[PET-OMat-S (machine-learned potential)] Zr2HfCu3 (P4/mmm, No. 123): elastic stiffness constant C44 = 44.15 GPa, Hill-averaged Poisson ratio = 0.399, polycrystalline longitudinal sound velocity = 4.109 km/s, vt (polycrystal) = 1.682 km/s, ΘD (elastic) = 219.3 K
[LAK] WAl2 (P6_422, No. 181): density of states N(E) averaged over approximately EF ± 0.2 eV = 0.689 states/eV per atom